crystal & system & method & remark & +1/0 CTL referenced to the VBM of amorphous In$_{2}$O$_{3}$ [eV] \\
\hline
substitutional In on an Hf site near the amorphous HfO$_{2}$/amorphous In$_{2}$O$_{3}$ interface & a-HfO$_{2}$ side, 2.2 Å from interface 1, site with 6 O nearest neighbors & DFT-r2SCAN & one site in one model; a metastable level in HSE06; involves a charge at which the stack's own anions bond to each other; the same calculation in HSE06 missed its lab check & 0.78 \\